| Compound | Case | Method | Remark | Surface energy (mean of both faces) [J/m²] | Energy relative to the bulk monoclinic (P21/c) phase [meV per cation] |
|---|---|---|---|---|---|
| a free-standing (001) film of 4 cation layers cut from tetragonal (P42/nmc) HfO2 | indexed on a 3.6 × 3.6 × 5.2 Å cell, bare | one-shot HSE06 on r2SCAN+rVV10 orbitals and geometries | not checked against measurements; it may have no barrier to the lower form; only metastable | 1.32 | 679.8 |